Simulation summary

* Mg2PbHg2Te5 (R3m): r2SCAN0 calculated direct band gap 1.576 eV
* Cs2CuAuCl2Br4 (I4/mmm), -1% [100] uniaxial strain: PBE0 calculated direct band gap 1.893 eV
* Sr3MgZr4O12 (P-42m): CAM-B3LYP calculated direct band gap 8.601 eV
* wurtzite-stannite Cu2CdGeS4 (Pmn21), -1.6% [001] uniaxial strain: HSE06 calculated direct band gap 1.811 eV, E_strain 1.550 meV atom⁻¹, uniaxial tensile stress (negative in compression) -1.816 GPa [observed: unstrained Cu2CdGeS4 (orthorhombic, Pmn21): band gap 2.05 eV]